crystal	symmetry	case	functional	remark	result	measured
In2NP	P3m1	C substituting for P (site 1 of 2), 1 in 8	BEEF-vdW	-	theoretical energy gap between occupied and unoccupied states 0.000 eV	-
Ba2LaNbO6	I4/m, tetragonal	neutral vacant lanthanum site (Va_La), 40-atom simulation cell, with respect to the elemental phases	HSE	doubtful: it includes the strain energy of another functional's geometry	formation energy 12.7 eV	-
Zr2MoRh	P4/mmm, tetragonal	neutral zirconium-on-rhodium antisite defect (Zr_Rh), 32-atom simulation cell, with respect to the elemental phases	r²SCAN+D3(BJ)-ATM+SOC	doubtful: it includes the strain energy of another functional's geometry	formation energy 2.2 eV	-
Sr6AsP2At3	C2/m	-	DD-PBE0	-	theoretical electronic band gap 2.4 eV	-
Sc3Cu4Sn2	P31m	Pt substituting for Cu (9-fold site), 1 in 12	GGA-PBEsol	-	energy of substitution -1.3 eV	-
YScCu	I4mm, tetragonal	(110) face, slab thickness = 11.7 Å	r²SCAN+D3(BJ)-ATM	-	electron work function 3.0 eV	-
W2MoCrN4	P-6m2, hexagonal	(11-20) face, slab thickness = 5.6 Å	HSEsol	-	electron work function 4.5 eV	-
ramsdellite titania	-	selenium replacing titanium (Se_Ti), 1 out of 8	HSE	-	theoretical largest energy gap near the Fermi level 3.212 eV; theoretical energy gap between occupied and unoccupied states 3.212 eV	undoped TiO2 (phase not stated): band gap 3.2 eV (pure)
Ti2V2ZnAlC2	Imm2, orthorhombic	-	DFT-LDA	doubtful: it includes the strain energy of another functional's geometry	E_f -0.6 eV per atom	-
orthorhombic perovskite zinc metagermanate	-	iron replacing zinc (Fe_Zn), 1 out of 8	r²SCAN+rVV10	-	energy of substitution 0.9 eV	-
Mo5RuPtAl	Pmm2, orthorhombic	palladium replacing platinum (Pd_Pt), 1 out of 4	SCAN+rVV10	doubtful: it includes the strain energy of another functional's geometry	energy of substitution 1.1 eV	-
Cu2InAlTe4	I-42m, tetragonal	(100) face, slab thickness = 12.2 Å	HSE	-	electron affinity χ 3.6 eV	-
Al4AsSb3	I-42m	neutral Sb vacancy (site 2 of 3), 32-atom cell, from the pure elements	DFT-LDA	doubtful: it includes the strain energy of another functional's geometry	formation energy 3.8 eV	-
BiIn2GaS6	P2_1/m, monoclinic	(010) face, slab thickness = 3.8 Å	HISS+SOC	-	ionization potential 7.5 eV	-
MgCd2SSe2	P3m1	Bi substituting for Se (next to 3 Cd and 3 Mg), 1 in 18	GGA-PBEsol	-	energy of substitution 2.8 eV	-
Rh3Ni	Pmmm, orthorhombic	neutral nickel-on-rhodium antisite defect (Ni_Rh) (next to 2 Ni and 10 Rh), 32-site supercell	GGA-PBEsol	-	DOS within ~0.4 eV of E_F 1.608 states/eV per atom; spin polarisation of the electronic states near the Fermi level -1.42 %; total spin magnetic moment of the cell 1.689 Bohr magnetons; maximum spin magnetic moment on a single atom 0.164 Bohr magnetons	-
In2Ga4As5Sb	Pm, monoclinic	neutral arsenic-on-gallium antisite defect (As_Ga) (site 2 of 4), 24-atom simulation cell, with respect to the elemental phases	rev-vdW-DF2	doubtful: it includes the strain energy of another functional's geometry	formation energy 1.8 eV	-
InSnBi	I4mm	(100) surface, 7.2 Å film	GGA-PBEsol	doubtful	DOS within ~0.2 eV of E_F 0.426 states/eV per atom	-
YScCu2Ga2	P-3m1	(11-20) surface, 8.5 Å film	optB88-vdW	-	electron work function 3.9 eV	-
Hf2Ni2Ga	P4/mbm, tetragonal	(101) face, slab thickness = 11.8 Å	GGA-PBEsol	-	DOS within ~0.2 eV of E_F 0.708 states/eV per atom	-
Ruddlesden–Popper Sr3V2O7	-	bromine replacing oxygen (Br_O) (site 2 of 3), 1 out of 28	r²SCAN+D3(BJ)	-	spin polarisation of the electronic states near the Fermi level 95.17 %; total spin magnetic moment of the cell 8.999 Bohr magnetons; maximum spin magnetic moment on a single atom 1.056 Bohr magnetons	-
Fr2WOCl5	I4mm	(100) surface, 10.7 Å film	r²SCAN+rVV10	-	DOS within ~0.2 eV of E_F 0.519 states/eV per atom	-
sodium permanganate	P2_1/c, monoclinic	iron replacing manganese (Fe_Mn), 1 out of 4	MN15-L	-	total spin magnetic moment of the cell 1 Bohr magnetons; maximum spin magnetic moment on a single atom 1.071 Bohr magnetons	-
α-rubidium azide	-	cesium replacing rubidium (Cs_Rb), 1 out of 8	vdW-DF2	-	energy of substitution 0.0 eV	-
MgLaRu	P31m, trigonal	neutral vacant lanthanum site (Va_La), 27-site supercell	r²SCAN	-	DOS within ~0.4 eV of E_F 0.544 states/eV per atom	-
Zr6Al2P	P-62m	-	GGA-PBEsol	-	C33 171.1 GPa; C44 61.62 GPa; VRH Poisson's ratio 0.293; longitudinal sound speed in the polycrystalline material 5.779 km/s; transverse acoustic velocity v_T in polycrystalline form 3.125 km/s; Θ_D (elastic) 383.4 K	-
HgZnSSe	P222_1, orthorhombic	(110) face, slab thickness = 8.1 Å	PET-MAD-S 1.6 (machine-learned potential)	-	surface energy σ 0.3 J/m^2	-
Ag2Zn2TeO6	C2/m	-	DD-r²SCANH	-	theoretical largest energy gap near the Fermi level 3.049 eV; theoretical energy gap between occupied and unoccupied states 3.049 eV	-
MnFe2Ni	P3m1, trigonal	neutral iron-on-nickel antisite defect (Fe_Ni), 36-site supercell	GGA-PBEsol	-	DOS within ~0.4 eV of E_F 1.294 states/eV per atom; spin polarisation of the electronic states near the Fermi level -2.15 %; total spin magnetic moment of the cell 10.22 Bohr magnetons; maximum spin magnetic moment on a single atom 1.911 Bohr magnetons	-
Ir2Ni5Ga	Fmmm, orthorhombic	-	GGA-PBEsol	-	E_f -0.1 eV per atom	-
W2S2SeTe	P3m1, trigonal	neutral vacant sulfur site (Va_S) (site 3 of 4), 36-site supercell	rVV10	doubtful	total spin magnetic moment of the cell 0.103 Bohr magnetons; maximum spin magnetic moment on a single atom 0.022 Bohr magnetons	-
Y2VO5	C2/c, monoclinic	-	PBEsol+DMFT	-	long-time d-shell moment in the paramagnet (maximum over sites) 0.965 Bohr magnetons; largest instantaneous d-shell moment m_inst 1.558 Bohr magnetons	-